First-principles data

| compound | functional | remark | result |
|---|---|---|---|
| non-crystalline W$_{0.4}$Pb$_{0.22}$Te$_{0.38}$O$_{2.18}$ | r2SCAN | a learned potential made the glass | ε$_{s}$ 18.1 |
| non-crystalline Ge$_{5}$Se$_{54}$Te$_{41}$ | r2SCAN | a learned potential made the glass | ε$_{s}$ 23.9 |
| non-crystalline Al$_{0.55}$Y$_{0.31}$Si$_{0.14}$O$_{1.57}$ | r2SCAN | a learned potential made the glass | formation energy per atom (ΔE$_{f}$) -3.316 eV per atom |
| non-crystalline Ge$_{40}$Se$_{21}$Te$_{39}$ | r2SCAN | a learned potential made the glass | ε$_{s}$ 21.0 |
| amorphous Sn13Te87 | r²SCAN+rVV10 | a learned potential made the glass | density ρ 5.868 g/cm^3; Young modulus 20.5 GPa; average coordination number Z 2.66; average nearest-neighbor bond length 2.920 Å; formation energy per atom (E$_{form}$) 0.0487 eV per atom |
| amorphous Si15Se53S32 | r²SCAN with HSE06's shift | a learned potential made the glass; this method failed a lab check: Tauc gap, between like materials | calculated optical gap E$_{opt}$ from Tauc extrapolation 1.86 eV |
| non-crystalline In$_{0.52}$Zn$_{0.25}$Zr$_{0.13}$W$_{0.1}$O$_{1.59}$ | r²SCAN+rVV10 | a learned potential made the glass | density ρ 6.521 g/cm^3; Young modulus 106 GPa; mean number of nearest neighbours around a cation 5.42; average nearest-neighbor bond length 2.094 Å; formation energy per atom (E$_{form}$) -2.09 eV per atom |
| non-crystalline Hf$_{0.66}$Si$_{0.22}$Ta$_{0.12}$O$_{2.06}$ | r2SCAN | a learned potential made the glass | ε$_{s}$ 14.8 |
| non-crystalline Hf$_{0.51}$Al$_{0.26}$Ti$_{0.23}$O$_{1.87}$ | r²SCAN with HSE06's shift | a learned potential made the glass | calculated optical gap E$_{opt}$ from Tauc extrapolation 4.38 eV; refractive index (633 nm) 2.061 |
| non-crystalline Ge$_{15}$In$_{15}$Te$_{70}$ | r²SCAN with HSE06's shift | a learned potential made the glass; this method failed a lab check: Tauc gap, between like materials | calculated optical gap E$_{opt}$ from Tauc extrapolation 0.655 eV |
| non-crystalline Al$_{0.63}$Y$_{0.2}$Hf$_{0.17}$O$_{1.585}$ | r²SCAN with HSE06's shift | a learned potential made the glass | calculated optical gap E$_{opt}$ from Tauc extrapolation 5.82 eV; refractive index (633 nm) 1.823 |
| amorphous As24Ge8Te68 | r²SCAN+rVV10 | a learned potential made the glass | density ρ 5.394 g/cm^3; Young modulus 20.0 GPa; average coordination number Z 2.51; average nearest-neighbor bond length 2.685 Å; formation energy per atom (E$_{form}$) 0.102 eV per atom |
| non-crystalline N$_{0.4}$Si$_{0.32}$H$_{0.28}$ (ρ = 2.031 g/cm³) | r²SCAN+rVV10 | a learned potential made the glass | Young modulus 86.6 GPa; average nearest-neighbor bond length 1.749 Å; formation energy per atom (E$_{form}$) -0.737 eV per atom; mean normal stress (positive in compression) -1.3 GPa |
| non-crystalline Ta$_{0.82}$Zn$_{0.18}$O$_{2.23}$ | r²SCAN with HSE06's shift | a learned potential made the glass | calculated optical gap E$_{opt}$ from Tauc extrapolation 4.70 eV; refractive index (633 nm) 2.093 |
| non-crystalline Y$_{0.52}$Sr$_{0.25}$Hf$_{0.23}$O$_{1.49}$ | r²SCAN with HSE06's shift | a learned potential made the glass | calculated optical gap E$_{opt}$ from Tauc extrapolation 5.18 eV; refractive index (633 nm) 1.952 |
| amorphous Ge38Sb15Se26Te21 | r²SCAN with HSE06's shift | a learned potential made the glass | refractive index (1550 nm) 4.400 |
| non-crystalline Si$_{0.11}$B$_{0.51}$N$_{0.38}$ (ρ = 1.833 g/cm³) | r²SCAN+rVV10 | a learned potential made the glass | Young modulus 112 GPa; average nearest-neighbor bond length 1.612 Å; formation energy per atom (E$_{form}$) -0.572 eV per atom; mean normal stress (positive in compression) -0.84 GPa |
| non-crystalline La$_{0.78}$Hf$_{0.11}$Mg$_{0.11}$O$_{1.5}$ | r²SCAN with HSE06's shift | a learned potential made the glass | calculated optical gap E$_{opt}$ from Tauc extrapolation 5.00 eV; refractive index (633 nm) 2.057 |
| amorphous In50Si29Ga21 oxide | r²SCAN+rVV10 | a learned potential made the glass | density ρ 5.146 g/cm^3; Young modulus 95.5 GPa; mean number of nearest neighbours around a cation 4.94; average nearest-neighbor bond length 1.982 Å; formation energy per atom (E$_{form}$) -2.20 eV per atom |
| non-crystalline Ge$_{8}$Sb$_{40}$Se$_{52}$ | r²SCAN with HSE06's shift | a learned potential made the glass; this method failed a lab check: Tauc gap, between like materials | calculated optical gap E$_{opt}$ from Tauc extrapolation 0.936 eV |
| amorphous Zn$_{29.3}$Ge$_{10.9}$In$_{3.5}$O$_{56.3}$ | r²SCAN with HSE06's shift | a learned potential made the glass | refractive index (633 nm) 1.926 |
| non-crystalline Hf$_{0.76}$Al$_{0.12}$Zr$_{0.12}$O$_{1.94}$ | r2SCAN | a learned potential made the glass | ε$_{s}$ 19.1 |
| non-crystalline Si$_{0.74}$Mg$_{0.26}$O$_{x}$N$_{y}$ (N/(N+O) = 0.45) | r²SCAN with HSE06's shift | a learned potential made the glass | calculated optical gap E$_{opt}$ from Tauc extrapolation 5.36 eV; refractive index (633 nm) 1.780 |
| non-crystalline Zr$_{0.55}$Ta$_{0.21}$Al$_{0.17}$Lu$_{0.07}$O$_{1.985}$ | r²SCAN with HSE06's shift | a learned potential made the glass | calculated optical gap E$_{opt}$ from Tauc extrapolation 4.94 eV; refractive index (633 nm) 2.108 |
| non-crystalline Ti$_{0.6}$Si$_{0.33}$Te$_{0.07}$O$_{2}$ | r²SCAN+rVV10 | a learned potential made the glass | density ρ 3.390 g/cm^3; Young modulus 76.6 GPa; mean number of nearest neighbours around a cation 4.67; average nearest-neighbor bond length 1.814 Å; formation energy per atom (E$_{form}$) -3.01 eV per atom |
| amorphous Hf93Ta7 oxide | r2SCAN | a learned potential made the glass | ε$_{s}$ 20.4 |
| amorphous Si92Ti8 oxide | a learned potential | - | density ρ 2.200 g/cm^3; number density 64.47 atoms/nm³; mean cation co-ordination number 4.015 |
| non-crystalline Al$_{0.6}$Si$_{0.27}$Ca$_{0.13}$O$_{x}$N$_{y}$ (N/(N+O) = 0.49) | r²SCAN+rVV10 | a learned potential made the glass | density ρ 3.009 g/cm^3; Young modulus 165 GPa; mean number of nearest neighbours around a cation 4.45; average nearest-neighbor bond length 1.931 Å; formation energy per atom (E$_{form}$) -2.22 eV per atom |
| non-crystalline Si$_{0.7}$Zr$_{0.16}$Mg$_{0.14}$O$_{x}$N$_{y}$ (N/(N+O) = 0.69) | r²SCAN with HSE06's shift | a learned potential made the glass | calculated optical gap E$_{opt}$ from Tauc extrapolation 3.58 eV; refractive index (633 nm) 2.007 |
| amorphous Hf62Zr38 oxynitride with 47% N | r2SCAN | a learned potential made the glass | ε$_{s}$ 26.4 |